DFT results

PBE linear response, mean field run on tetragonal CrSeI (P4_2/mmc, #131), transition: Curie finished: mean-field Curie temperature by linear response = 367 K